Calculated properties

HSE06+rVV10 on r2SCAN+rVV10 geometries predicts that single Pd atom on freestanding 1H-MoSe2 monolayer with two adjacent Se column vacancies (four Se atoms missing) (remark: the same calculation in r2SCAN+rVV10 missed its lab check) has an Eb at the lowest-energy site, relative to the free atom (positive = bound) of 3.65 eV, a ΔETS for atom permeation, referenced to the gas-phase atom of -3.42 eV, an energy at the most stable site relative to an adatom on the pristine sheet of -1.57 eV and a transition-state energy for passing through the sheet, relative to an adatom on the pristine sheet of -1.35 eV.

r2SCAN+rVV10 gives the reaction HfCl4 → HfCl3* + Cl* at a full inhibitor layer of 1,2,4-triazole (bound by triazole → C2H3N3*; 3.8 per nm²) on bare Ru(0001) (1.57 nm² cell) (remark: not checked against measurements; an unconfirmed saddle; the inhibitors move aside, over an unknown barrier) a transition-state level, with the zero of energy at the separated reactants of -1.83 eV, an activation energy Ea referenced to the adsorbed state of 0.85 eV and a shift of the transition-state energy by the inhibitor, inhibited less uninhibited surface, each at its best site of 0.99 eV.

optB88-vdW on rev-vdW-DF2 geometries predicts that an ordered monolayer of the phosphonic acid C4H11O3P (R-PO(OH)2 → RPO3* + H2, R = butyl) on pristine Co(0001) (surface density 3.17 molecules per nm², 1 in each cell) (remark: not checked against measurements) has an energy change per molecule on reaction of the gas with the uncoated surface (negative if energy is released) of -1.83 eV.

a mean-field microkinetic model on r2SCAN+rVV10//rev-vdW-DF2 (worse than guessing on published processes) gives the three-pulse thermal ALD process for IrAl with Ir(CH2CHCH2)3 first, Al(CH3)2Cl second and H2 third on Al- and Ir-co-terminated IrAl(110) (doses: 10 Pa for 2 s then 100 Pa for 10 s then 100 Pa for 10 s, with 5 s purges) (remark: this model missed its lab check; the model has no sink for the precursor's carbon, so any that stays limits growth; some by-products' volatility is assumed) a T_min of the ALD window (scan range 50–400 °C) of 175 °C.

B2GP-PLYP-D3(BJ)//ωB97X-D3(BJ) predicts that the gas-phase dissociative ionization e⁻ + ScCl2(SMe) → ScCl(SMe) + Cl⁺ + 2 e⁻ (remark: not checked against measurements; an electronic state is unsure) has a thermochemical threshold Eth(0 K) of 18.39 eV.

HSE06 (partly with r2SCAN force constants) + T-matrix and Boltzmann transport gives B at the In position (BIn) in zinc blende indium monophosphide (electrically neutral, 1x10^20 defects/cc) (remark: the same calculation in r2SCAN missed its lab check) an avg. phonon-defect relaxation rate 1/τ_def (f = 0.5 THz) of 0.072 ns⁻¹, an avg. phonon-defect relaxation rate 1/τ_def (f = 1 THz) of 1.5 ns⁻¹, an avg. phonon-defect relaxation rate 1/τ_def (f = 1.5 THz) of 11 ns⁻¹, an avg. phonon-defect relaxation rate 1/τ_def (f = 2 THz) of 39 ns⁻¹ and an avg. phonon-defect relaxation rate 1/τ_def (f = 3 THz) of 61 ns⁻¹.

RPBE on rescaled r2SCAN geometries predicts that the Ru-B pair (Ru on Cu's site and interstitial B) in Cu (space group Fm-3m) (108-site supercell, 4.09 Å apart, sharing 1 host neighbour, B beside 6 Cu) (remark: not checked against measurements; the lone B has another site of nearly the same energy; may not be converged with the k-mesh) has a binding energy (positive for attraction) of 0.044 eV.

PBE0-D3(BJ)//ωB97X-D3(BJ) predicts that the gas-phase reaction e + V(SH) → SH⁺ + V + 2e (remark: not checked against measurements; a ground state's spin is unsure) has a thermochemical threshold Eth(0 K) of 13.98 eV.